DFT results

| crystal | symmetry | functional | remark | result |
|---|---|---|---|---|
| Ba8Au2Ge | Cm | r2SCAN | - | field gradient Vzz (Ge) 3.37 ×10²¹ V/m²; field gradient's asymmetry (Ge) 0.09; quadrupole coupling size (Ge) 16.0 MHz; highest NQR line (Ge) 2.66 MHz |
| PbCuPuS3 | P21/m | r2SCAN shifted to the HSE06 gap | - | refractive index at long wavelengths 2.84; electronic permittivity 8.07; refractive index at 589 nm 3.36; birefringence at long wavelengths 0.208; birefringence at 589 nm 0.577; onset of direct absorption at 1 per μm 1.96 eV |
| sodium trithiocarbonate | C2/c | r2SCAN | - | gap slope with pressure -81.6 meV/GPa; computed gap slope with log volume 1.43 eV; computed least direct gap slope with log volume 0.72 eV; hydrostatic bulk modulus 17.5 GPa |
| Ba2La2NiTe2O12 | R-3 | r2SCAN+U | - | bulk over shear modulus 1.93; longitudinal sound speed 5.21 km/s; transverse sound speed 2.88 km/s; mean sound speed 3.21 km/s; Debye temperature 400 K; minimum lattice thermal conductivity 1.1 W/(m K) |
| SrYAgS3 | Cmcm | r2SCAN | - | mean Bader charge (Ag) 0.20 e; mean Bader charge (Sr) 1.57 e; mean Bader charge (Y) 2.02 e; mean Bader charge (S) -1.26 e |
| CoIn4 | Im-3m | r2SCAN | - | net magnetic moment 0.25 μB/atom |
| Mg2Ir5Si3 | Cmc21 | r2SCAN | - | states at the Fermi level per eV per atom of its element (Ir 5d) 0.48; states at the Fermi level per eV per atom of its element (Si 3p) 0.19 |
| BaSnV2O8 | P-3 | r2SCAN | - | nearest neighbours (V–O) 1.65 Å; nearest neighbours (Sn–O) 2.04 Å; nearest neighbours (Ba–O) 2.90 Å |
| Ba3Zn3Ge2 | Cmcm | r2SCAN | - | permittivity at 633 nm (ε1) 1.5; permittivity at 633 nm (ε2) 15 |
| SrNiAgGe2 | I-4m2 | r2SCAN | - | electrons per atom (filled shells, Ni 3d) 8.9; band centre from the Fermi level (filled shells, Ni 3d) -1.49 eV; electrons per atom (filled shells, Ag 4d) 9.7; band centre from the Fermi level (filled shells, Ag 4d) -5.59 eV; electrons per atom (filled shells, Ge 4s) 1.6; band centre from the Fermi level (filled shells, Ge 4s) -8.73 eV |
| sodium orthoplumbate | P-1 | r2SCAN | - | elastic constant (C24) -0.3 GPa; elastic constant (C25) 2.3 GPa; elastic constant (C26) -2.8 GPa; elastic constant (C34) -4.4 GPa; elastic constant (C35) 1.2 GPa; elastic constant (C36) 2.7 GPa |
| SrPdAgSb2 | P4/nmm | r2SCAN | metallic, and in good metals electrons carry most of the heat | bulk over shear modulus 3.23; longitudinal sound speed 3.66 km/s; transverse sound speed 1.71 km/s; mean sound speed 1.93 km/s; Debye temperature 197 K; minimum lattice thermal conductivity 0.47 W/(m K) |
| Ca2FeSbO6 | P21/c | r2SCAN+U | - | mean electron effective mass 2.00 m_e |
| NdNiGa2 | Cmmm | r2SCAN | - | states at the Fermi level 0.56 per eV per atom |
| SiAsPo3 | R-3 | r2SCAN+rVV10 | - | computed band gap with spin-orbit coupling 0.00 eV |
| MgRhGa | P-6m2 | r2SCAN | - | reflectance (450 nm) 56 %; reflectance (550 nm) 57 %; reflectance (633 nm) 57 %; reflectance (650 nm) 57 % |